Computed values

| compound | space group | theory | relative contribution of polar optical phonons to hole scattering in the pure crystal at 600 K [%] | AMSET p-type PF_best/PF_worst at 600 K and the optimal doping for the best axis | (S²σ)_max for hole doping along the highest-PF axis (AMSET, T = 600 K) [μW/(cm K²)] | AMSET-predicted p-type electrical conductivity at a carrier density of 10¹⁹ cm⁻³ and T = 600 K [S/cm] | AMSET-calculated mobility at 600 K for a hole concentration of 10¹⁹ cm⁻³ [cm2/V·s] |
|---|---|---|---|---|---|---|---|
| Au4SiO4 | P42/n | AMSET without the carriers' screening of phonons (r2SCAN's bands fitted to HSE06's, with spin-orbit coupling) | 73 | 2.8 | 13.3 | 8 | 5 |
| Al2Cu2Te3S | C2 | AMSET without the carriers' screening of phonons (r2SCAN's bands fitted to HSE06's, with spin-orbit coupling) | 95 | 1.4 | 20.0 | 41 | 25 |
| Cd4Te3Se | Pmm2 | AMSET without the carriers' screening of phonons (r2SCAN's bands fitted to HSE06's, with spin-orbit coupling) | 93 | 1.9 | 10.9 | 24 | 15 |
| AgLuSe2 | P2_12_12_1 | AMSET without the carriers' screening of phonons (r2SCAN's bands fitted to HSE06's, with spin-orbit coupling) | 99 | 3.4 | 4.2 | 16 | 10 |
| Al2SiTe | I-42d | AMSET without the carriers' screening of phonons (r2SCAN's bands fitted to HSE06's, with spin-orbit coupling) | 88 | 1.1 | 33.6 | 69 | 43 |
| Sn2MgO3 | Pnma | AMSET without the carriers' screening of phonons (r2SCAN's bands fitted to HSE06's, with spin-orbit coupling) | 98 | 3.1 | 6.3 | 16 | 10 |
| ZnTe | - | AMSET without the carriers' screening of phonons (r2SCAN's bands fitted to HSE06's, with spin-orbit coupling) | 94 | 1.0 | 14.7 | 54 | 34 |
| SnBi2Se4 | R-3m | AMSET without the carriers' screening of phonons (r2SCAN's bands fitted to HSE06's, with spin-orbit coupling) | 88 | 1.2 | 32.1 | 110 | 45 |
| Cd4BeTe5 | I-4 | AMSET without the carriers' screening of phonons (r2SCAN's bands fitted to HSE06's, with spin-orbit coupling) | 96 | 1.0 | 12.4 | 37 | 23 |
| ZnMg2LaP3 | P6_3/mmc | AMSET without the carriers' screening of phonons (r2SCAN's bands fitted to HSE06's, with spin-orbit coupling) | 96 | 65.8 | 12.2 | 18 | 11 |
| zinc-blende BeTe | - | AMSET without the carriers' screening of phonons (r2SCAN's bands fitted to HSE06's, with spin-orbit coupling) | 81 | 1.0 | 20.4 | 97 | 61 |
| Cu2InAlS4 | I-4 | AMSET without the carriers' screening of phonons (r2SCAN's bands fitted to HSE06's, with spin-orbit coupling) | 95 | 1.2 | 22.8 | 11 | 7 |
| tetragonal CdP2 | - | AMSET without the carriers' screening of phonons (r2SCAN's bands fitted to HSE06's, with spin-orbit coupling) | 91 | 2.1 | 30.5 | 20 | 13 |
| MgCdTeSe | R3m | AMSET without the carriers' screening of phonons (r2SCAN's bands fitted to HSE06's, with spin-orbit coupling) | 93 | 87.0 | 8.7 | 33 | 20 |
| GaMg2CuSe4 | I-42m | AMSET without the carriers' screening of phonons (r2SCAN's bands fitted to HSE06's, with spin-orbit coupling) | 96 | 1.3 | 9.1 | 9 | 5 |
| Zn2SeS | P-4m2 | AMSET without the carriers' screening of phonons (r2SCAN's bands fitted to HSE06's, with spin-orbit coupling) | 96 | 1.1 | 12.4 | 17 | 10 |
| chalcopyrite MgSiAs2 | I-42d | AMSET without the carriers' screening of phonons (r2SCAN's bands fitted to HSE06's, with spin-orbit coupling) | 92 | 1.2 | 19.6 | 65 | 40 |
| ThSe2 | Pnma | AMSET without the carriers' screening of phonons (r2SCAN's bands fitted to HSE06's, with spin-orbit coupling) | 99 | 1.2 | 11.2 | 18 | 11 |
| In2Te2Se | Cc | AMSET without the carriers' screening of phonons (r2SCAN's bands fitted to HSE06's, with spin-orbit coupling) | 93 | 1.6 | 8.0 | 19 | 12 |
| ZnSr3ON2 | P4/mmm | AMSET without the carriers' screening of phonons (r2SCAN's bands fitted to HSE06's, with spin-orbit coupling) | 98 | 38.2 | 5.8 | 5 | 3 |
| Bi2Sr3BaO | I4mm | AMSET without the carriers' screening of phonons (r2SCAN's bands fitted to HSE06's, with spin-orbit coupling) | 96 | 27.1 | 7.4 | 62 | 39 |
| Na5SiAs3 | P21/c | AMSET without the carriers' screening of phonons (r2SCAN's bands fitted to HSE06's, with spin-orbit coupling) | 96 | 2.5 | 3.8 | 2 | 1 |
| chalcopyrite ZnSiAs2 | - | AMSET without the carriers' screening of phonons (r2SCAN's bands fitted to HSE06's, with spin-orbit coupling) | 89 | 1.1 | 41.8 | 119 | 74 |
| NaAs | P212121 | AMSET without the carriers' screening of phonons (r2SCAN's bands fitted to HSE06's, with spin-orbit coupling) | 98 | 1.6 | 4.3 | 9 | 5 |